Calculated properties

clean Si(001)-2×1, band of the twist of SiH2 bonded to C and Si (mixed with the rock of CH3 bonded to Si; one mode per cell) at the reacting site after the step SiH3CH3(g) → SiH2CH3* + H* (at the two atoms of one dimer (bare Si and bare Si)), 2.4 nm² cell; r²SCAN+rVV10 (remark: the product may have lower forms); participation of the named motion in the band: 68 %
(101)-oriented alpha-cristobalite SiO2 with 4.9 Q3 Si-OH surface sites per nm², band of the bend of OH bonded to Si (mixed with the Si-O stretch of OH bonded to Si; motion of the slab's own bonds; 2 modes per cell) at the reacting site after the step O-Hf(C5H5)(NMe2)2* → O-HfH(C5H5)(NMe2)* + MeN=CH2 (earlier: HfCp(NMe2)3 binds at O-H and loses NMe2 as HNMe2), simulation cell of 1.6 nm²; r²SCAN+rVV10 (remark: the product may have lower forms); participation of the named motion in the band: 46 %
(0001)-oriented α-Al2O3 with a hydroxylated surface (15.3 bridging OH sites/nm²), band of the antisymmetric deformation of CH3 bonded to O (mixed with the antisymmetric deformation of CH3 bonded to C; 2 modes per cell) at the reacting site after the step O-H* + Hf(MeCp)2Me(OMe) → O-Hf(MeCp)2(OMe)* + CH4, simulation cell of 1.4 nm²; r²SCAN+rVV10 (remark: the product may have lower forms); participation of the named motion in the band: 57 %
(-111) facet of monoclinic HfO2 hydroxylated to 2.3 terminal and 2.3 bridging OH sites per nm², band of the bend of OH bonded to two Hf (mixed with the Hf-O stretch of OH bonded to two Hf; the 5th highest in wavenumber of 5 such; one mode per cell) at the reacting site after the step (O)2HfCl2* + H2O → (O)2HfCl(OH)* + HCl (earlier: HfCl4 binds at O-H and loses Cl as HCl, then the grafted group loses Cl as HCl to another O-H), simulation cell of 1.3 nm²; r²SCAN+rVV10 (remark: the product may have lower forms); participation of the named motion in the band: 47 %
β-Si3N4(0001) with NH2 and NH coverages of 6.0 and 6.0 nm⁻², band of the rock of CH3 bonded to Si (2 modes per cell) at the reacting site after the step N-H* + SiMe2(NMe2)2 → N-SiMe(NMe2)2* + CH4, simulation cell of 1.5 nm²; r²SCAN+rVV10 (remark: the product may have lower forms); participation of the named motion in the band: 57 %